Computed values

With LDA, we obtain for B1 Mo1 (Pnma, no. 62) (remark: doubtful: it includes the strain energy of another functional's geometry) a formation energy of -0.51 eV atom⁻¹. As measured, B1 Mo1 (phase not stated) has a formation enthalpy of -88 kJ/mol.

With r2SCAN, we obtain for a Na-for-Sb substitution (6-fold site) in Sb4 Te3 (R-3m, no. 166) (1/16 substitution) a lattice constant a of 4.311 Å, a unit-cell parameter c of 42.33 Å, an average distance from the impurity site to the 6 nearest atoms of 3.131 Å and a volume change per atom of -2.722 %.

With r2SCAN, we obtain for the (110) surface of MgIrZn (I4mm) (4.4 Å film) a work function of 4.08 eV.

Calculations on Fe1 Mg2 O4 (I4_1/amd, no. 141) with LDA yield a density of electronic states g(E) within roughly 0.4 eV on either side of the Fermi level of 0.399 states/eV per atom, a DOS spin polarization near E_F of 99.48 % and a highest spin moment of any atom of 3.205 Bohr magnetons.

Calculations on the (11-20) facet of Co2 Pt1 Te6 (P-31m, no. 162) (10.0-Å-thick slab) with r2SCAN yield an E_surf of 0.72 J m-2.

With r2SCAN, we obtain for alpha′-Ag3In a density of electronic states g(E) within roughly 0.2 eV on either side of the Fermi level of 0.285 states/eV per atom and a ⟨v_F⟩ of 13.07 10⁵ m/s.

With r2SCAN, we obtain for a neutral Y vacancy (next to 6 Ga, 1 Pd and 7 Pt) in Y2Pt3PdGa2 (P3m1) (32-atom cell, from the pure elements) a formation enthalpy of 4.64 eV.

Calculations on Cr substituting for Si in beta-Y2Si2O7 (C2/m) (10% Cr) with TASK yield a net μ_spin per cell of 2 Bohr magnetons and a highest spin moment of any atom of 1.972 Bohr magnetons.

With PBEsol, we obtain for the (110) facet of Al1 Cu1 Ir1 Ti1 (F-43m, no. 216) (4.3-Å-thick slab) an E_surf of 2.02 J m-2.

Calculations on the (11-20) facet of Al3 As2 Ga1 Sb2 (P3m1, no. 156) (6.3-Å-thick slab) with HSE06 yield a computed electronic band gap of 1.19 eV.

Calculations on Sc substituting for Hf (site 2 of 3) in Hf5Ru6Sn (Immm) (5% Sc) with PBEsol yield a density of electronic states g(E) within roughly 0.4 eV on either side of the Fermi level of 0.186 states/eV per atom.

Calculations on the (100) facet of Al1 O3 V1 (P2_1/m, no. 11) (14.7-Å-thick slab) with PBEsol+U (remark: not the ground state; doubtful: it includes the strain energy of another functional's geometry) yield an E_surf of 1.81 J m-2.

With PBEsol, we obtain for a La-for-Y substitution (4-fold site) in Si2 Y3 (P4/mbm, no. 127) (1/18 substitution) a density of electronic states g(E) within roughly 0.4 eV on either side of the Fermi level of 0.862 states/eV per atom.

With PBEsol, we obtain for the (010) facet of As3 B2 In2 Sb1 (Cm, no. 8) (5.6-Å-thick slab) an E_surf of 0.54 J m-2.

With LDA, we obtain for the (010) surface of SrCF (C2/m) (6.1 Å film) an electron affinity (EA) of 1.01 eV.

Calculations on an As-for-Se substitution (site 4 of 5) in Pt3 Se10 Zr2 (P-3m1, no. 164) (1/30 substitution) with GFN1-xTB (tight binding) (remark: doubtful: it relaxed to a cell whose proportions differ from the given one's by over 8%) yield a density of electronic states g(E) within roughly 0.4 eV on either side of the Fermi level of 0.766 states/eV per atom.